## monoclinic HfO$_2$, Sn-for-Hf substitution adjacent to an O self-interstitial ($\mathrm{Sn_{Hf}}$–$\mathrm{O_{i}}$), charge -1, spin 1/2, about C1 symmetry, nucleus: O with 3 Hf at 2.04 to 2.10 Å, 4.45 Å from the atom with the most spin
HSE06 results
remark: this charge is never the stable one
atomic p spin population ρ$_p$ (PAW sphere): 0.014 electrons

## alpha-Al$_2$O$_3$ (R$\bar{3}$c, No. 167), F-for-O substitution adjacent to a Ge-for-Al substitution ($\mathrm{F_{O}}$–$\mathrm{Ge_{Al}}$), charge -1, spin 1/2, about C1 symmetry, nucleus: O with 4 Al at 1.88 to 1.96 Å, 2.91 Å from the atom with the most spin
HSE06 results
remark: this charge is never the stable one
atomic p spin population ρ$_p$ (PAW sphere): 0.023 electrons